Calculated properties

Within HSE06 (partly with r2SCAN force constants) + T-matrix, a Pb_{Si} center in 3C-SiC (neutral) (remark: not checked against measurements; from a small supercell, whose images affect the defect strongly) is found to have a resonant frequency of phonon–defect scattering of 3.4 THz.